Within PBEsol, Pb3ZrTi2O9 (Pmm2) (remark: doubtful) is found to have an effective mass of electrons of 1.07 m_0.

Within PBE, ordered Ga0.75Al0.25P (Pmm2, #25) (-2% uniaxial strain along [001]) is found to have a volume of 20.7 Å³/atom.

Within Stillinger-Weber (force field), Cd4Zn4S7Se (P3m1, #156) (remark: without LO-TO splitting) is found to have an ω_max(Γ) of 448 cm^-1.

Within PBEsol, Sn3As2 (Pn-3m, #224) (at 1 GPa) is found to have a volume of 29.3 Å³/atom.

Ga4AlNP4 (R3m) was studied in r2SCAN, where its cell parameter a equals 3.714 Å, its c-axis length equals 45.75 Å, its theoretical density equals 4.045 g/cc and its mean nearest-neighbour distance equals 2.229 Å.

L10 VIr (+1.5% biaxial strain in the (001) plane) was studied in PBEsol, where its lowest optical phonon frequency at Γ (imaginary shown as negative) equals 167.3 cm^-1.

A sheet of WMoS4 (on the lattice of WMoSe4) was studied in PBE, where its VBM depth below vacuum equals 5.60 eV.

Within PBE, SrPbSn2O6 (I-42m, #121) (-1.5% uniaxial strain along [110], other dimensions held) is found to have an effective mass of electrons of 0.44 m_0.